DFT results

HSE06 predicts that a 2D form of ZrPb3S8 has a calculated E_g^dir of 1.082 eV.